DFT results

Crystal & Space group & Case & Theory & Result \\
\hline
TaTiCN & P4/mmm & +3.6% shear strain between [001] and [100] & PBEsol & N(E) within ~0.2 eV of E_F 0.347 states/eV per atom; average Fermi velocity 7.886 10⁵ m/s \\
Cr2HfAlN4 & P2/m, monoclinic & - & PET-OMat-S (machine-learned potential) & incompressibility 256 GPa \\
BaCu2As2 & I4/mmm, tetragonal & - & r2SCAN & N(E) within ~0.2 eV of E_F 0.441 states/eV per atom \\
Li3AlGa2S6 & - & two-dimensional structure & HSE06 & computed band-gap energy 3.90 eV \\